First-principles data

We ran rev-vdW-DF2 on Cu in place of one Mo atom in the top plane of the stepped Mo(321) surface (remark: run without spin, though it may be magnetic) and found that its Cu height above the topmost atoms of the clean surface is -0.02 angstrom, its distance of Cu from the ideal lattice position is 0.05 angstrom, its shortest d(Cu–Mo) is 2.55 angstrom, its partial charge on Cu from Bader analysis is -0.40 e and its max. host atom displacement is 0.08 angstrom.
We ran r²SCAN ΔSCF on r²SCAN+rVV10 geometries on a Si atom (in C3H9Si; bonded to 3 C, and to O of the surface) of the adsorbed product of the step O-H* + SiMe3(NMe2) → O-SiMe3* + HNMe2 on hydroxylated (001) face of anatase-phase TiO$_{2}$ bearing 4.7 terminal OH groups per square nanometer (0.78 nm⁻² coverage) (remark: not checked against measurements; the real surface's full reconstruction is left out; the product may have lower forms) and found that its Si 2p3/2 core-level shift relative to Si bonded to N and 3 C in gas-phase SiMe3(NMe2) is 0.10 eV, its initial-state part of the Si 2p3/2 shift (relative to Si bonded to N and 3 C in gaseous SiMe3(NMe2)) is 1.07 eV and its final-state (screening) part of the Si 2p3/2 shift (relative to Si bonded to N and 3 C in gaseous SiMe3(NMe2)) is -0.97 eV.
We ran ωB97M-V without VV10//ωB97X-D3(BJ) on gaseous AlCl2(OSiH3) (name: dichloro(siloxo)aluminium) (remark: not checked against measurements) and found that its rotationally averaged electronic polarisability in the static limit is 11.6 Å³.
When the gas-phase reaction SiH3(OMe) → SiH2(OMe) + H is calculated with CCSD(T)//PBE0-D3(BJ), the reaction enthalpy for bond cleavage at 298 K is 387.9 kJ mol⁻¹.
When the gas-phase reaction AlH2(OiPr) → AlH2(OH) + propene is calculated with ωB97M(2)//PBE0-D3(BJ) (remark: not checked against measurements), the heat of reaction at 298 K (ΔH, negative if exothermic) is 58.6 kJ mol⁻¹.
We ran r²SCAN+rVV10 on a freestanding (100)-oriented monoclinic HfO$_{2}$ (P21/c) thin film with a thickness of 6 cation layers (each surface carrying 4 added H$_{2}$O per 27 Å²) (remark: not checked against measurements; some molecules are loosely bound and turn easily; sensitive to the arrangement of H; the k-mesh can miss a band edge) and found that its average ionization potential of the two surfaces is 7.62 eV, its average electron affinity (EA) of the top and bottom surfaces is 3.01 eV and its calculated band-gap energy (counting any surface states) is 4.62 eV.
When the gas-phase reaction Si(SiH3)(NMe2)3 → Si(NMe2)3 + SiH3 is calculated with CCSD(T)//PBE0-D3(BJ), the reaction enthalpy for bond cleavage at 298 K is 322.8 kJ mol⁻¹.
When an Sc adatom on suspended graphene with a double vacancy in which 4 of the edge carbons are substituted by N (at its adsorption site) is calculated with r²SCAN+rVV10, the net atomic charge of Sc from Bader analysis is 1.92 e, the site-projected moment of Sc (Hirshfeld scheme) is 0.00 μ_B, the net spin moment is 0 μ_B and the d$_{min}$(Sc–N) is 2.07 angstrom.
We ran transition-state theory on rev-vdW-DF2//r²SCAN+rVV10 on the reaction WF6 → WF5* + F* at a full inhibitor layer of bis(dimethylamino)dimethylsilane (bound by SiMe2(NMe2)2 + H* → SiC4H12N* + C2H7N; 1.8 per nm²) on amorphous Al$_{2}$O$_{3}$ with 7.2 OH/nm² (in-plane cell area 1.11 nm², pressure of the gas 10 Pa) (remark: not checked against measurements; from a constrained structure, not a true saddle; one patch of a glass that a learned potential made; other bonds change too; the slab has a lower form; the top may be a constrained point on the way into the layer; with estimated vibrations) and found that its Arrhenius parameter E$_{a}$ for the rate constant from the adsorbed state at 400 °C is 0.34 eV, its log10 of the rate constant from the adsorbed state in s⁻¹ at 400 °C is 9.3 and its log10 of the reactive sticking coefficient at 400 °C is -5.0.
When dissociation of adsorbed SiBrN(CH$_{3}$)$_{2}$ into SiN(CH$_{3}$)$_{2}$* and Br* on Si-terminated TaSi$_{2}$(10-12) is calculated with optB88-vdW//rev-vdW-DF2 (remark: not checked against measurements), the Δ$_{r}$E for separately adsorbed species is -0.15 eV.
When the SiH$_{3}$⁺ + OCH$_{2}$CF$_{3}$⁻ channel in the electron-impact ion-pair dissociation of gas-phase SiH$_{3}$(OCH$_{2}$CF$_{3}$) is calculated with PBE0-D3(BJ)//ωB97X-D3(BJ) (remark: not checked against measurements), the reaction threshold energy from thermochemistry at 0 K is 10.35 eV.
We ran a collision-limit estimate on PBE0-D3(BJ) on the gas-phase reaction La(vinyl)Cl2 → LaCl2 + vinyl (remark: not checked against measurements) and found that its log10 of an upper bound on the high-pressure rate constant in s⁻¹ at 200 °C is -17.6, its log10 of an upper bound on the high-pressure rate constant in s⁻¹ at 300 °C is -11.3 and its log10 of an upper bound on the high-pressure rate constant in s⁻¹ at 400 °C is -6.8.
We ran rev-vdW-DF2 with HSE06 band edges on the Y$_{Si}$ defect in diamond cubic elemental silicon [Fd-3m] (μ$_{i}$ = μ$_{i}$(pure element) for every species) (remark: not converged with the cell's size; not checked against measurements) and found that its formation energy with the Fermi level at midgap is 2.22 eV and its ground-state defect charge for E$_{F}$ − E$_{V}$ = E$_{g}$/2 is -1 e.
We ran DFT (PBEsol) on rutile TiO$_{2}$ with 1 Ti replaced by Pb and 1 oxygen vacancy in a supercell of 16 formula units (lowest-energy ordering found, stress-free Cm structure, ideal rutile setting with a ≤ b, clamped single-domain response at 0 K) (remark: the same calculation in r2SCAN+rVV10 missed its lab check; the rutile cell is partly reconstructed; the rutile cell can't hold a distortion that may lower it; the cell is polar, so this may be a frozen ferroelectric's response; undoped rutile TiO2 comes out much too soft) and found that its ⟨ε$_{s}$⟩ is 139, its a-axis static dielectric constant is 98.5, its total (electronic + ionic) dielectric constant along b is 98.5 and its static dielectric tensor component ε$_{cc}$ is 221.
When the gas-phase reaction SnH2Cl2 → SnHCl2 + H is calculated with a collision-limit estimate on ωB97M(2)//PBE0-D3(BJ) (remark: not checked against measurements), the log10 of an upper bound on the high-pressure rate constant in s⁻¹ at 200 °C is -16.5, the log10 of an upper bound on the high-pressure rate constant in s⁻¹ at 300 °C is -10.7 and the log10 of an upper bound on the high-pressure rate constant in s⁻¹ at 400 °C is -6.5.
When dangling bond on a silicon atom with two Si and one O nearest neighbors, in the vicinity of the interface of the Si(001)/SiO$_{2}$/HfO$_{2}$ stack (0.5 Å into the Si from interface 4, the lower (001) face of Si against SiO2, total charge 0, reaction: among the atoms of Si-H + HF, a step that breaks Si-H, O-H and Hf-F and forms Si-F, Hf-H and H-H) is calculated with HISS (remark: one path at one site in one model; a more direct path may be much lower; the start differs between HSE06 and r2SCAN; not checked against measurements), the E$_{a}$,fwd is 3.32 eV.